First-principles data

Calculations on a Si atom (in H2ISi; bonded to 2 H and I, and to Ti of the surface) of the adsorbed product of the step SiH2I2 → SiH2I* + I* on pristine TiN (100) facet (coverage = 0.86/nm2) with r²SCAN+rVV10 (remark: the program warned about the relaxation's electronic state; the product may have lower forms) yield a d$_{min}$(Si–H) of 1.49 Å, a largest bond length d(Si–H) of 1.55 Å, a Si-I bond distance of 2.62 Å, an adsorbate–substrate bond distance d(Si–Ti) of 2.64 Å and a z − z(top heavy atom of the adsorbate-free surface) of 2.4 Å.
With r²SCAN+rVV10, we obtain for a Si atom (bonded to 3 H and Si) of intact adsorbed Si2H6 on hydroxylated wurtzite ZnO(0001), with 5.6 bridging OH per nm² (coverage 0.92 per nm²) (remark: the slab has an unscreened polarization field; at best metastable, as a reacted form is lower; a bond of the surface opens) a d$_{min}$(Si–H) of 1.50 Å, a largest bond length d(Si–H) of 1.54 Å, a bonded Si–Si distance of 2.46 Å and a z − z(top heavy atom of the adsorbate-free surface) of 1.6 Å.
Calculations on a Si atom (bonded to 3 H and N) of intact adsorbed trisilylamine on clean, distorted cubic TaN(100) surface (coverage = 0.65/nm2) with r²SCAN+rVV10 (remark: the thin slab distorts; the surface is metastable, as it has a lower form; at best metastable, as a reacted form is lower; a bond of the surface opens) yield a d$_{min}$(Si–H) of 1.48 Å, a largest bond length d(Si–H) of 1.51 Å, a Si-N bond distance of 1.77 Å and a z − z(top heavy atom of the adsorbate-free surface) of 2.4 Å.
With r²SCAN+rVV10, we obtain for a Si atom (in H5Si2; bonded to 3 H and Si) of reacted Si2H6 (split into H5Si2 (on O) and H (on Ga)) on bare β-Ga2O3(010) (coverage 0.73 per nm²) (remark: the surface is metastable, as it has a lower form; other products may be lower) a d$_{min}$(Si–H) of 1.48 Å, a largest bond length d(Si–H) of 1.53 Å, a bonded Si–Si distance of 2.34 Å and a z − z(top heavy atom of the adsorbate-free surface) of 2.4 Å.
With r²SCAN+rVV10, we obtain for a Si atom (bonded to 2 H and 2 N) of intact adsorbed SiH2(NHtBu)2 on Ru(0001), with a quarter layer of O in hcp hollows (2×2) (coverage 0.57 per nm²) (remark: at best metastable, as a reacted form is lower) a d$_{min}$(Si–H) of 1.48 Å, a largest bond length d(Si–H) of 1.59 Å, a d$_{min}$(Si–N) of 1.69 Å, a largest bond length d(Si–N) of 1.71 Å and a z − z(top heavy atom of the adsorbate-free surface) of 1.9 Å.